Simulation summary

Q: What does DFT (PBEsol) give for KLaHfTiO₆ [Pmm2] (+2.4% equibiaxial strain in (100))?
A: The electron effective mass is 1.57 m₀.

Q: What does GLLB-SC give for PdBr₂ [C2/c] (+3.6% shear deformation between [001] and [010])?
A: The electron effective mass is 0.60 m₀.

Q: What does DFT (PBEsol) give for KLaZr₂O₆ [I4̄2m] ((001) plane strained biaxially by +2.4%, remaining dimensions unchanged)?
A: The electron effective mass is 1.42 m₀.

Q: What does r2SCAN meta-GGA give for AlBP₂ [P3m1] (-2% equibiaxial strain in (0001)) (remark: doubtful)?
A: The electron effective mass is 0.39 m₀.

Q: What does non-SCC DFTB+LJ (tight binding) give for 3R-MoS₂?
A: The electron effective mass is 0.89 m₀.
As measured, MoS2 (P63/mmc) has an electron mass of 0.85 m_e (approximate, electron-doped surface layer, density of order 1e13 cm-2, ARPES).

Task: estimate the GLLB-SC result for an ultrathin sheet of Bi₂Sb₄Se₆Te₃ (isotropic in-plane strain of -2.4%).
Answer: electron effective mass 0.13 m₀

Task: estimate the PBE+D3 result for Zn₂SSe [P3m1] (-1.5% equibiaxial strain in (0001)).
Answer: electron effective mass 0.14 m₀

Task: estimate the MS2 result for hexagonal ZnSe.
Answer: electron effective mass 0.12 m₀
Experiment gives ZnSe (F-43m) an electron mass of 0.1451 m_e (polaron mass, cyclotron resonance).

Q: What does DFT (PBE) give for LaAgTi2O6 [P4/mmm] (+3.6% biaxial strain in the (001) plane, other dimensions held) (remark: doubtful)?
A: The electron effective mass is 0.72 m₀.

Q: What does r2SCAN meta-GGA give for Y₂OTe₂ [P6̄m2]?
A: The electron effective mass is 0.54 m₀.

Q: What does DFT (PBEsol) give for InGa₅Al₂N₈ [I4̄m2] (-0.5% equibiaxial strain in (001))?
A: The electron effective mass is 0.19 m₀.

Task: estimate the LDA (VWN) result for Ge4SeS3 [Pm].
Answer: electron effective mass 0.26 m₀